First-principles data

formula	case	theory	remark	isotropic H-1 hyperfine coupling of the atom with the most spin (charge state 0) [MHz]
interstitial H near the interface of amorphous Al2O3 on bixbyite In2O3(001)	7.3 Å into the bixbyite In2O3 from interface 1, bonded to 1 O at charge +1, bonded to 2 In at charge -1	HSE06 hybrid DFT	one site in one model; this method missed its lab check	1228.0